{"formula": "Ag₂HfO₃", "sg": "C2/m, no. 12", "xc": "r2SCANh", "calculated minimum direct band gap [eV]": 2.56, "calculated band-gap energy (incl. SOC) [eV]": 2.50, "crystal density [g/cm³]": 8.18, "signed distance to the hull of all other phases (positive above) [meV atom⁻¹]": 39}
{"formula": "Mg9Zn2As4Te5", "sg": "I-4m2", "xc": "r2SCAN+rVV10", "crystal density [g/cm³]": 3.87, "signed distance to the hull of all other phases (positive above) [meV atom⁻¹]": 59, "crystal binding energy relative to isolated atoms [eV per atom]": 2.98}
{"formula": "Nb₃Cu₂Ag₂", "sg": "Fmmm, no. 69", "xc": "r2SCAN", "formation energy [eV per atom]": 0.07}
{"formula": "Ru8B3", "sg": "P63/mmc", "case": "(0001) surface", "xc": "r2SCAN", "electron work function [eV]": 4.55}
{"formula": "LaNiGe", "sg": "P4/nmm", "xc": "r2SCAN", "cell volume per atom [Å³/atom]": 20.9}
{"formula": "Hg₂ScIn₃Sn₂S₁₂", "sg": "C2/m, no. 12", "case": "(001) surface plane", "xc": "r2SCAN+rVV10", "surface energy σ [J/m^2]": 0.39}
{"formula": "TlInBr₃", "sg": "P2₁/c, no. 14", "xc": "r2SCAN+rVV10", "magnetic moment [μB/atom]": 0.00}
{"formula": "KNaBiS₂", "sg": "Pc, no. 7", "xc": "DD-r2SCANH with spin-orbit coupling", "calculated electronic band gap [eV]": 2.39}
{"formula": "Ba₃B₁₂Se₂", "sg": "I4/mmm, no. 139", "xc": "r2SCAN", "formation energy [eV per atom]": -0.75}
{"formula": "KCoO₂", "sg": "P4/nmm, no. 129", "xc": "r2SCAN", "remark": "the magnetic order is undecided", "highest magnetic moment on any atom [μB]": 2.59, "μ_0M_s [T]": 0.00}
{"formula": "α-MoSi2", "sg": "I4/mmm", "case": "(001) surface, slab: large", "xc": "RPBE", "adsorption energy of atomic carbon at the GGA-RPBE level [eV]": 1.84, "adsorption energy of atomic oxygen at the GGA-RPBE level [eV]": -0.11, "RPBE adsorption energy difference E_ads(C) − E_ads(O) [eV]": 1.96}
{"formula": "Ra₂Pa₂O₇", "sg": "Cmcm, no. 63", "xc": "HSE06", "calculated minimum direct band gap [eV]": 4.37}
{"formula": "ruthenium(VIII) oxide", "sg": "I4̄3m, no. 217", "xc": "PBEsol", "rigidity modulus [GPa]": 2, "Young's modulus (Y) [GPa]": 5}
{"formula": "Fe₅Co₄", "sg": "I4/mmm, no. 139", "case": "(109) surface plane", "xc": "r2SCAN", "electron work function [eV]": 4.92}
{"formula": "CsCl-type HfNi", "case": "(211) surface plane, spin polarisation off", "xc": "r2SCAN", "electron work function [eV]": 3.64}
{"formula": "Rb₁₅Sc₇Ir₈O₃₀", "sg": "C2/m, no. 12", "case": "(001) surface plane", "xc": "r2SCAN", "remark": "may be polar", "surface energy σ [J/m^2]": 0.81}
{"formula": "scandium(III) chloride", "sg": "P6₃/mmc, no. 194", "xc": "an optimally tuned hybrid", "calculated electronic band gap [eV]": 6.26}
{"formula": "(NH₄)₂Cd(NH₃)₂(C₂O₄)Cl₂", "sg": "P1̄, no. 2", "case": "gap: HSE06", "xc": "the Bethe-Salpeter equation (on r2SCAN's bands, from HSE06's gap)", "excitation energy of the lowest bright exciton (using the HSE06 band gap) [eV]": 4.64}
{"formula": "CaSn₂Te₃", "sg": "P3̄m1, no. 164", "xc": "r2SCAN", "cell volume per atom [Å³/atom]": 32.8}
{"formula": "Ag₃Ga₃Te₂O₁₂", "sg": "Ia3̄d, no. 230", "xc": "r2SCAN", "crystal density [g/cm³]": 6.59, "signed distance to the hull of all other phases (positive above) [meV atom⁻¹]": 63, "crystal binding energy relative to isolated atoms [eV per atom]": 4.01}
{"formula": "CsCa₈Ga₉Ta₂Si₆TeO₄₂", "sg": "C2, no. 5", "xc": "r2SCAN", "self-trapping energy E_ST for electrons [eV]": 1.14, "self-trapped electron level depth [eV]": 2.89}
{"formula": "VMnP", "sg": "Pnma, no. 62", "case": "(210) surface plane", "xc": "r2SCAN+rVV10", "surface energy σ [J/m^2]": 2.04}
{"formula": "NaTaW₂N₄", "sg": "P6₃/mmc, no. 194", "xc": "r2SCAN", "crystal density [g/cm³]": 12.29, "signed distance to the hull of all other phases (positive above) [meV atom⁻¹]": -34, "crystal binding energy relative to isolated atoms [eV per atom]": 6.35, "density of states at the Fermi level [per eV per atom]": 0.07}
{"formula": "ZnReSbO₇", "sg": "P3̄, no. 147", "xc": "r2SCAN+rVV10", "compression modulus [GPa]": 60}
{"formula": "Zn₃BeS₄", "sg": "P4̄3m, no. 215", "case": "(331) surface plane", "xc": "r2SCAN+rVV10", "surface energy σ [J/m^2]": 0.92}
{"formula": "NaLi₂Gd₂AlSi₂O₈F₄", "sg": "Ibca, no. 73", "xc": "an estimate of Ce³⁺'s light (r2SCAN+U ΔSCF and a learned potential's force constants)", "estimated Stokes shift for trivalent cerium [eV]": 0.38, "est. emission FWHM per band (Ce³⁺ doublet, 300 K) [meV]": 262}
{"formula": "Sm₉Fe₈Ge₁₂O₄₈", "sg": "C2, no. 5", "xc": "r2SCAN", "remark": "4f moments left out; the magnetic order is undecided", "highest magnetic moment on any atom [μB]": 3.79, "μ_0M_s [T]": 0.00, "modulus of the electron spin polarization P(E_F) [%]": 0.00, "ferromagnetic stabilization energy relative to the lowest competing magnetic order [meV per magnetic atom]": -3}
{"formula": "rock-salt BaO", "sg": "Fm-3m", "xc": "G0W0@r2SCAN, before the exciton", "calculated E_g (G0W0, no excitonic correction) [eV]": 3.85}
{"formula": "HgAl2F6", "sg": "Fd-3m", "xc": "r2SCAN", "crystal density [g/cm³]": 5.26, "signed distance to the hull of all other phases (positive above) [meV atom⁻¹]": 78, "crystal binding energy relative to isolated atoms [eV per atom]": 4.80}
{"formula": "Mg₄S₅Cl₆", "sg": "P1̄, no. 2", "xc": "r2SCAN", "cell volume per atom [Å³/atom]": 27.0}
{"formula": "sodium fluoroborate", "sg": "I4̄, no. 82", "xc": "r2SCAN", "formation energy [eV per atom]": -3.13, "expt.": "NaBF4 (Cmcm): formation enthalpy = -1843.5 kJ/mol (298 K)"}
{"formula": "Ba₂SiTe₄", "sg": "P2₁/m, no. 11", "xc": "HSE06", "calculated electronic band gap [eV]": 1.77}